- cubic diamond (C), Ni substitutional (NiC), charge +1, spin 1/2, about C2v symmetry, nucleus: C with 3 C at 1.51 to 1.52 Å and 1 Ni at 1.78 Å, 1.78 Å from the atom with the most spin, mean of 2 alike: r²SCAN on HSE06 geometries ∫(ρ↑ − ρ↓) dV over the atom's Voronoi cell -0.004 electrons
- amorphous In-Ga-Zn-O (In:Ga:Zn = 1:3:6), Zn atom (bonded to 4 O; 3.72 Å from the defect) at interstitial H (charge -1; as H on metal; nearest metals Ga at 1.6 Å, Ga at 2.0 Å, Ga at 2.9 Å, In at 3.0 Å and Zn at 3.3 Å): LAK on r²SCAN geometries (remark: such values missed their lab check; a learned potential made the glass; usually not the lowest form at this charge) C_Q(⁶⁷Zn) -16.2 MHz
- OH adsorbed on hydroxylated tetragonal SrTiO3(001), SrO-ended, with 3.3 OH that bridge two Sr and 3.3 lattice OH per nm², coverage 0.83 per nm², intact: r²SCAN+rVV10 (remark: the real surface's reconstruction is left out; the surface is metastable, as it has a lower form) shortest bond from adsorbate O to surface Sr 2.42 Å, minimum H···O distance of the O–H···O hydrogen bonds donated by the adsorbate 1.98 Å, largest Δd(O-H) on adsorption 0.000 Å
- reaction HI* → H* + I* on Si-terminated NbSi2(10-12) precovered with 9.8 Si per nm², 1.53 nm² cell: RPBE//rev-vdW-DF2 (remark: an adsorbed state may be short-lived; no saddle, as the path falls straight to the products; the reactant is unbound in this method, so this means little; the top lies below the separated reactants or products) energy barrier of the proposed pathway from the adsorbed reactant -0.15 eV
- hydroxylated monoclinic HfO2 (-111) with terminal and bridging OH densities of 2.3 and 2.3 nm⁻² respectively, reaction OH* + N2H4 → NHNH2* + H2O (surface group's replacement), 1.31 nm² cell: transition-state theory on r²SCAN+rVV10 (remark: not checked against measurements; the barrier may be largely the molecule's release from another site; the products lie above the transition state) log10 surface reaction rate constant (s⁻¹, from the adsorbed state, 100 °C) 1.9, log10 surface reaction rate constant (s⁻¹, from the adsorbed state, 200 °C) 4.1, log10 surface reaction rate constant (s⁻¹, from the adsorbed state, 300 °C) 5.6, log10 surface reaction rate constant (s⁻¹, from the adsorbed state, 400 °C) 6.6
- zinc-blende GaP [F-43m], Cd on Ga's site next to Zn on Ga's site, charge -1, spin 1/2, about Cs symmetry, nucleus: Ga with 4 P at 2.31 to 2.37 Å, 2.31 Å from the atom with the most spin, mean of 2 alike: HSE06 ∫(ρ↑ − ρ↓) dV over the atom's Voronoi cell -0.001 electrons, l = 0 projected spin population in the atom's PAW sphere -0.003 electrons, N_p↑ − N_p↓ in the atom's PAW sphere -0.007 electrons, atomic d spin population ρ_d (PAW sphere) 0.008 electrons
- dissociation of adsorbed H2O2 into adsorbed OOH and H on CO-precovered Mo(110) (12.5 CO per nm²), 1.12 nm² cell: RPBE//rev-vdW-DF2 (remark: the barrier may be far too high, as the path may not begin at the reactant's lowest pose; only an estimate, as no saddle converged; a reactant or product has no intact minimum; the reactant is unbound in this method, so this means little) activation barrier relative to the adsorbed reactant 0.64 eV
- cubic BAs [F-43m], vanadium (V, which isn't a vacancy) on B's site, in its lowest form at each charge: HSE06 (remark: a charge isn't stable at this strain; not checked against measurements) change in defect formation energy at +2% biaxial strain in the (001) plane, most favorable orientation, charge state -1, Fermi level at the VBM -536 meV